| formula | symmetry | experiment | method | remark | formation energy [eV/atom] |
|---|---|---|---|---|---|
| tetragonal lanthanum yttrium iron carbide (LaY₃Fe₄C₄) | I4mm | - | LDA | - | -0.29 |
| tetragonal potassium sodium cadmium telluride (KNaCdTe₂) | I4̄m2 | - | PET-OMat-S (machine-learned potential) | - | -0.79 |
| Bi3AsS2Se4 | Cm | - | HSE06+D3(BJ) | - | -0.35 |
| cubic cobalt platinum silicide (Co₃PtSi₈) | Pm3̄m | - | PBEsol | - | -0.56 |
| monoclinic Zn₄Be₂Se₂TeS₃ | Cm | - | PBEsol | - | -0.70 |
| rhombohedral Al₅In₂P₃As₄ | R3m | - | LDA | - | -0.41 |
| tetragonal lithium strontium gold oxide (LiSr₂AuO₄) | P4/mmm | - | r2SCAN | - | -2.12 |
| orthorhombic ZrGeO₄ (zirconium germanate) | C222₁ | - | vdW-DF-cx | doubtful: it includes the strain energy of another functional's geometry | -2.37 |
| cubic Sc-Hf-Ir-Cu compound ScHfIrCu | F4̄3m | - | rSCAN | - | -0.69 |
| monoclinic PtB₂O₄ | C2/c | - | SevenNet-l3i5 (machine-learned potential) | - | -1.60 |
| CaPtGaAl2 | I4mm | - | PBEsol | - | -0.75 |
| monoclinic TaTi₃Se₆Te₂ | P2/m | - | MS-B86bl | doubtful: it includes the strain energy of another functional's geometry | -0.91 |
| trigonal indium antimonide (In₃Sb₂) | P3̄m1 | - | r²SCAN+SOC | - | -0.05 |
| tetragonal Sc₄AsS₄ | I4/m | - | SCAN | - | -2.01 |
| Cs2SrMgBi2 | P-4m2 | - | PBEsol | - | -0.61 |
| tetragonal Sr₅Sb₂OTe | P4/mmm | - | PBEsol | - | -1.62 |
| Li2CaTiO4 | I-42m | - | BEEF-vdW | - | -2.82 |
| Au2TiF6 | P-31m | - | PET-MAD-S 1.6+D3(BJ) (machine-learned potential) | - | -2.26 |
| cubic Co-Zn compound CoZn | Pm3̄m | - | HSE06 | doubtful | -0.06 |
| monoclinic strontium magnesium selenide (Sr₅MgSe₆) | C2/m | - | r2SCAN | - | -2.18 |
| tetragonal Bi₂LuO₄Cl | P4/mmm | - | PBEsol | - | -2.08 |
| cubic V-Nb-Fe compound V₂NbFe | Fm3̄m | - | SevenNet-0 (machine-learned potential) | - | -0.01 |
| NiCuAg3 | Cm | - | LDA | doubtful: it includes the strain energy of another functional's geometry | 0.18 |
| CaAuGaAl2 | I4mm | - | PBEsol | - | -0.58 |
| monoclinic hafnium platinum sulfide (HfPt₄S₁₀) | C2/m | - | r²SCAN+rVV10+SOC | doubtful: it includes the strain energy of another functional's geometry | -0.76 |
| Zn4S2SeTe | P3m1 | - | LDA | doubtful: it includes the strain energy of another functional's geometry | -0.65 |
| hexagonal Lu-Cu-Al compound LuCuAl | P6₃/mmc | - | r²SCAN+SOC | - | -0.42 |
| Sn3Mg3Se5Te | P3m1 | - | MACE-MPA-0 (machine-learned potential) | - | -0.68 |
| trigonal TiHfSe₂Te₂ | P3̄m1 | - | r²SCAN-L | doubtful: it includes the strain energy of another functional's geometry | -1.04 |
| Pb2SbAsO4I2 | Amm2 | - | r2SCAN | - | -1.18 |
| cubic Cs₂S (caesium sulfide) | Fm3̄m | Cs2S (Pnma): formation enthalpy -359.8 kJ/mol (single crystal, 298 K) | PBEsol | - | -1.08 |
| trigonal MoGeC₂ | P3m1 | - | PBEsol | - | 0.50 |